We ran MACE-MPA-0+D3(BJ) (machine-learned potential) on a neutral Sn vacancy defect in 2H-SnS₂ (supercell of 27 atoms, under tin-rich conditions) and found that its energy of formation is 5.56 eV.
When a neutral B interstitial in MoIr6Rh (space group P-6m2) (24-atom cell, from the pure elements) is calculated with TM (remark: doubtful: it includes the strain energy of another functional's geometry), the energy of formation is 1.45 eV.
We ran DFT (PBEsol) on a neutral S vacancy defect in BaMgS₂O₈ (space group R-3) (48-atom simulation cell, with respect to the elemental phases) and found that its energy of formation is 13.97 eV.
When a neutral Mn vacancy defect (13-fold site) in Mn₆BGe₂ (space group P-62m) (27-atom simulation cell, with respect to the elemental phases) is calculated with MACE-MPA-0 (machine-learned potential), the energy of formation is 0.92 eV.